Relaxed structures from a DFT study of these cases:
- the reaction Sr* + TMEDA(g) → Sr(TMEDA)* (TMEDA = tetramethylethylenediamine) at a top Sr atom (originally bonded to 7 F) on SrF2(111)
- the reaction Sr(TMEDA)* + 2 F* → Sr vacancy + SrF2(TMEDA)(g) (TMEDA = tetramethylethylenediamine) at a top Sr atom (originally bonded to 7 F) on SrF2(111)
- the reaction Sr* + 2 F* → Sr vacancy + SrF2(g) at a top Sr atom (originally bonded to 7 F) on SrF2(111)
- the reaction Sr* + 2 F* + TMEDA(g) → Sr vacancy + SrF2(TMEDA)(g) (TMEDA = tetramethylethylenediamine) at a top Sr atom (originally bonded to 7 F) on SrF2(111)
- the etch reaction SrF2(s) + TMEDA(g) → SrF2(TMEDA)(g) (TMEDA = tetramethylethylenediamine) of bulk SrF2 (Fm-3m)
- a top Sr atom (originally bonded to 7 F) carrying 1 TMEDA (TMEDA = tetramethylethylenediamine) on SrF2(111)

They can include metastable forms and reference structures, such as a clean host or a free molecule. Learned potentials proposed many of the starting structures, and made any amorphous part.

A slab (C6F54H16N2Sr27), relaxed in r2SCAN+rVV10 with the first 18 atoms held:
105
Lattice="12.2258 0 0 6.1129 10.5879 0 0 0 27.5" pbc="T T F"
F 2.039 3.528 6.001
F 6.114 3.528 6.001
F 10.19 3.528 6
F 4.077 7.057 6.001
F 8.152 7.057 6.001
F 12.227 7.057 6.001
F 6.114 10.587 6.001
F 10.19 10.587 6
F 14.265 10.586 6.001
Sr 4.076 2.352 6.808
Sr 8.152 2.352 6.808
Sr 12.227 2.352 6.808
Sr 6.114 5.881 6.809
Sr 10.189 5.881 6.808
Sr 14.265 5.881 6.808
Sr 8.152 9.41 6.808
Sr 12.227 9.41 6.808
Sr 16.302 9.41 6.809
F 6.114 1.177 7.648
F 4.079 4.705 7.646
F 10.189 8.234 7.647
F 14.266 8.233 7.647
F 2.039 1.174 7.653
F 10.191 1.176 7.663
F 8.152 4.703 7.658
F 12.226 4.704 7.656
F 6.113 8.234 7.655
F 4.076 2.353 9.283
F 8.155 2.351 9.289
F 12.227 2.351 9.289
F 6.119 5.883 9.288
F 10.186 5.878 9.284
F 14.265 5.879 9.284
F 8.149 9.409 9.283
F 12.228 9.412 9.277
F 16.302 9.414 9.288
Sr 2.033 1.167 10.131
Sr 6.113 1.179 10.117
Sr 4.084 4.707 10.11
Sr 8.162 4.694 10.14
Sr 12.215 4.7 10.137
Sr 6.111 8.244 10.132
Sr 10.188 8.234 10.116
Sr 14.263 8.234 10.115
Sr 10.199 1.182 10.158
F 8.146 0 10.965
F 2.046 3.531 10.955
F 6.115 3.528 10.976
F 10.191 3.528 11.006
F 4.075 7.058 10.966
F 8.148 7.055 10.967
F 12.223 7.059 10.956
F 6.116 10.586 10.992
F 10.196 10.585 10.96
F 2.072 1.153 12.605
F 6.1 1.183 12.598
F 4.095 4.713 12.593
F 8.147 4.689 12.632
F 12.229 4.732 12.618
F 6.109 8.232 12.622
F 10.193 8.243 12.586
F 14.244 8.22 12.588
F 10.174 1.178 12.653
Sr 8.128 0.003 13.42
Sr 2.067 3.539 13.393
Sr 8.144 7.056 13.419
Sr 12.221 7.064 13.426
Sr 16.293 7.054 13.426
Sr 10.192 10.583 13.437
Sr 6.116 3.528 13.451
Sr 6.13 10.58 13.526
Sr 10.195 3.519 13.554
F 12.303 2.372 14.115
F 10.161 5.932 14.239
F 16.229 9.396 14.203
F 8.112 2.327 14.318
F 4.076 2.357 14.279
F 6.107 5.888 14.29
F 14.264 5.878 14.281
F 8.197 9.369 14.29
F 12.222 9.409 14.274
H 10.343 0.906 16.007
H 12.187 4.805 16.136
H 12.488 2.514 16.245
H 6.3 8.501 16.271
H 16.845 9.07 16.251
H 10.593 5.506 16.441
N 18.287 10.58 16.394
N 10.662 3.41 16.498
C 11.278 4.714 16.737
C 5.6 9.226 16.696
C 11.124 0.955 16.777
H 1.66 1.163 16.819
H 8.022 10.01 16.752
C 11.631 2.387 16.901
H 8.747 4.116 16.946
H 8.92 2.367 17.043
C 1.221 0.201 17.08
C 9.418 3.312 17.254
H 10.656 0.642 17.726
H 11.554 4.842 17.797
H 5.539 9.056 17.783
H 11.959 2.574 17.94
H 1.115 0.146 18.177
H 9.59 3.398 18.34

A slab (C6F54H16N2Sr27), relaxed in r2SCAN+rVV10 with the first 18 atoms held:
105
Lattice="12.2258 0 0 6.1129 10.5879 0 0 0 27.5" pbc="T T F"
F 2.039 3.528 6.001
F 6.114 3.528 6.001
F 10.19 3.528 6
F 4.077 7.057 6.001
F 8.152 7.057 6.001
F 12.227 7.057 6.001
F 6.114 10.587 6.001
F 10.19 10.587 6
F 14.265 10.586 6.001
Sr 4.076 2.352 6.808
Sr 8.152 2.352 6.808
Sr 12.227 2.352 6.808
Sr 6.114 5.881 6.809
Sr 10.189 5.881 6.808
Sr 14.265 5.881 6.808
Sr 8.152 9.41 6.808
Sr 12.227 9.41 6.808
Sr 16.302 9.41 6.809
F 2.039 1.175 7.646
F 6.113 8.234 7.646
F 10.191 8.233 7.648
F 14.265 8.232 7.646
F 6.113 1.175 7.652
F 10.19 1.176 7.655
F 4.078 4.705 7.654
F 8.152 4.703 7.662
F 12.226 4.706 7.657
F 4.077 2.354 9.283
F 8.152 2.352 9.288
F 12.227 2.356 9.283
F 6.119 5.88 9.288
F 10.187 5.878 9.288
F 14.264 5.877 9.287
F 8.153 9.409 9.277
F 12.229 9.41 9.281
F 16.301 9.411 9.284
Sr 2.04 1.176 10.116
Sr 6.111 1.184 10.132
Sr 10.192 1.188 10.137
Sr 4.088 4.703 10.132
Sr 12.214 4.701 10.14
Sr 6.116 8.235 10.116
Sr 10.194 8.233 10.118
Sr 14.263 8.226 10.112
Sr 8.154 4.693 10.158
F 0.006 0.001 10.957
F 2.039 3.533 10.964
F 6.114 3.527 10.99
F 10.189 3.526 11.005
F 4.079 7.059 10.966
F 8.157 7.062 10.966
F 12.227 7.056 10.975
F 10.184 10.581 10.96
F 14.264 10.58 10.955
F 2.047 1.168 12.585
F 6.079 1.157 12.604
F 10.214 1.16 12.618
F 4.079 4.71 12.621
F 12.217 4.717 12.631
F 10.204 8.241 12.6
F 14.263 8.214 12.593
F 6.115 8.258 12.589
F 8.162 4.717 12.651
Sr 0.012 0.001 13.427
Sr 2.042 3.537 13.419
Sr 4.08 7.068 13.428
Sr 8.168 7.077 13.423
Sr 10.186 10.587 13.44
Sr 14.26 10.557 13.396
Sr 6.103 3.519 13.525
Sr 12.226 7.055 13.453
Sr 10.179 3.525 13.553
F 8.131 2.276 14.112
F 12.288 2.352 14.236
F 6.137 5.951 14.208
F 4.019 2.333 14.292
F 10.187 5.925 14.317
F 14.276 5.884 14.288
F 8.156 9.418 14.274
F 12.233 9.408 14.279
F 16.302 9.413 14.28
H 7.865 4.666 15.999
H 10.329 1.124 16.143
H 8.192 2.001 16.245
H 4.231 4.357 16.279
H 5.555 5.538 16.268
H 11.729 2.164 16.435
N 6.157 3.535 16.377
N 9.876 3.144 16.491
C 10.703 1.963 16.736
H 4.69 2.106 16.695
C 5.209 4.601 16.7
H 6.325 1.459 16.757
C 7.515 3.964 16.765
C 8.506 2.812 16.896
H 11.441 4.455 16.939
C 5.706 2.311 17.034
H 9.838 5.178 17.027
C 10.409 4.276 17.244
H 7.472 4.525 17.714
H 10.681 1.668 17.798
H 5.098 4.721 17.79
H 8.505 2.441 17.937
H 5.705 2.405 18.133
H 10.394 4.088 18.332

A slab (C6F54H16N2Sr27), relaxed in r2SCAN+rVV10 with the first 18 atoms held:
105
Lattice="12.2258 0 0 6.1129 10.5879 0 0 0 27.5" pbc="T T F"
F 2.039 3.528 6.001
F 6.114 3.528 6.001
F 10.19 3.528 6
F 4.077 7.057 6.001
F 8.152 7.057 6.001
F 12.227 7.057 6.001
F 6.114 10.587 6.001
F 10.19 10.587 6
F 14.265 10.586 6.001
Sr 4.076 2.352 6.808
Sr 8.152 2.352 6.808
Sr 12.227 2.352 6.808
Sr 6.114 5.881 6.809
Sr 10.189 5.881 6.808
Sr 14.265 5.881 6.808
Sr 8.152 9.41 6.808
Sr 12.227 9.41 6.808
Sr 16.302 9.41 6.809
F 6.114 1.176 7.646
F 6.114 8.232 7.646
F 10.188 8.233 7.645
F 14.266 8.233 7.647
F 2.039 1.176 7.655
F 10.188 1.176 7.653
F 4.075 4.706 7.657
F 8.153 4.705 7.654
F 12.227 4.703 7.663
F 4.075 2.356 9.284
F 8.151 2.355 9.283
F 12.227 2.352 9.288
F 6.113 5.876 9.286
F 10.193 5.88 9.288
F 14.262 5.878 9.288
F 8.15 9.412 9.283
F 12.228 9.409 9.277
F 16.303 9.411 9.281
Sr 2.04 1.189 10.139
Sr 6.114 1.176 10.116
Sr 10.186 1.185 10.132
Sr 4.063 4.701 10.141
Sr 8.162 4.702 10.133
Sr 6.112 8.227 10.111
Sr 10.19 8.236 10.115
Sr 14.268 8.234 10.117
Sr 12.228 4.693 10.159
F 4.08 0.001 10.956
F 2.037 3.528 11.007
F 6.113 3.533 10.966
F 10.188 3.527 10.992
F 4.076 7.057 10.975
F 8.152 7.058 10.965
F 12.231 7.062 10.964
F 6.112 10.581 10.956
F 14.259 10.583 10.959
F 2.059 1.163 12.618
F 6.119 1.169 12.584
F 10.156 1.159 12.606
F 4.065 4.716 12.632
F 8.154 4.709 12.623
F 6.113 8.215 12.592
F 14.278 8.244 12.595
F 10.187 8.257 12.587
F 12.235 4.714 12.653
Sr 4.083 0.001 13.426
Sr 6.116 3.535 13.42
Sr 8.152 7.067 13.427
Sr 12.241 7.077 13.419
Sr 6.109 10.559 13.399
Sr 14.259 10.586 13.437
Sr 10.177 3.516 13.529
Sr 4.076 7.058 13.45
Sr 14.253 3.532 13.557
F 12.209 2.276 14.133
F 4.132 2.349 14.238
F 10.213 5.952 14.207
F 8.092 2.331 14.29
F 6.122 5.883 14.288
F 14.262 5.935 14.308
F 8.149 9.412 14.278
F 12.228 9.415 14.269
F 16.306 9.409 14.28
H 11.886 4.732 15.995
H 2.212 1.248 16.219
H 9.56 5.546 16.229
H 12.279 2.079 16.269
H 8.264 4.334 16.261
N 10.208 3.562 16.386
H 3.587 2.328 16.479
N 13.934 3.264 16.51
C 9.234 4.612 16.681
H 10.42 1.499 16.814
C 2.566 2.113 16.787
H 8.771 2.113 16.758
C 11.554 4.03 16.77
C 12.571 2.903 16.914
H 3.235 4.624 16.945
H 13.841 5.307 17.003
C 9.787 2.345 17.077
C 14.431 4.425 17.244
H 11.497 4.6 17.713
H 9.113 4.755 17.767
H 2.551 1.848 17.858
H 12.577 2.542 17.957
H 9.795 2.466 18.173
H 14.409 4.259 18.335

A molecule (C6F2H16N2Sr), relaxed in r2SCAN+rVV10:
27
C6F2H16N2Sr
Sr -1.45 -0.428 1.696
F 0.061 -1.914 2.23
F -1.976 1.365 2.803
N -0.627 -1.203 -0.82
C -1.243 -0.761 -2.068
C -0.683 -2.667 -0.729
C 0.782 -0.778 -0.727
C 0.944 0.726 -0.574
N 0.36 1.219 0.677
C 1.289 1.071 1.802
C -0.075 2.612 0.577
H -2.265 -1.138 -2.121
H -1.282 0.326 -2.12
H -0.696 -1.133 -2.948
H -0.258 -2.976 0.227
H -0.131 -3.145 -1.552
H -1.723 -2.997 -0.788
H 1.339 -1.113 -1.617
H 1.203 -1.286 0.144
H 2.014 0.976 -0.638
H 0.458 1.244 -1.403
H 0.788 1.4 2.714
H 1.572 0.024 1.925
H 2.192 1.681 1.656
H -0.584 2.883 1.502
H 0.772 3.293 0.401
H -0.781 2.719 -0.248

A molecule (C6F2H16N2Sr), relaxed in r2SCAN+rVV10:
27
C6F2H16N2Sr
Sr -0.781 -1.346 1.659
F 0.436 -1.079 3.433
F -2.69 -0.405 1.159
N -0.065 -1.199 -1.027
C -1.431 -1.32 -1.555
C 0.794 -2.2 -1.659
C 0.474 0.146 -1.292
C -0.097 1.225 -0.386
N 0.187 0.989 1.028
C 1.604 1.106 1.363
C -0.602 1.891 1.87
H -2.107 -0.653 -1.02
H -1.788 -2.341 -1.399
H -1.46 -1.112 -2.635
H 1.803 -2.139 -1.249
H 0.853 -2.062 -2.749
H 0.4 -3.199 -1.468
H 1.557 0.097 -1.172
H 0.287 0.428 -2.341
H 0.303 2.199 -0.716
H -1.184 1.268 -0.491
H 1.728 0.862 2.418
H 1.986 2.12 1.164
H 2.199 0.395 0.789
H -0.404 1.654 2.917
H -1.661 1.733 1.665
H -0.338 2.944 1.691
